Computed values

compound	symmetry	theory	result
Rb3Ce(PO4)2	P-3m1, no. 164	r2SCAN+U	VB1–VB2 splitting in the spin channel of the VBM 2.32 eV; energy separation between the spin-up and spin-down valence-band maxima 2.33 eV
Na3BiNp2Se6	C2/m, no. 12	r2SCAN+rVV10	VB1–VB2 splitting in the spin channel of the VBM 0.00 eV
NaTlPaCl6	P-31c, no. 163	r2SCAN+rVV10	VB1–VB2 splitting in the spin channel of the VBM 0.00 eV; energy separation between the spin-up and spin-down valence-band maxima 2.16 eV
Na2AmF6	P-1, no. 2	DFT-r2SCAN	VB1–VB2 splitting in the spin channel of the VBM 0.04 eV; energy separation between the spin-up and spin-down valence-band maxima 1.38 eV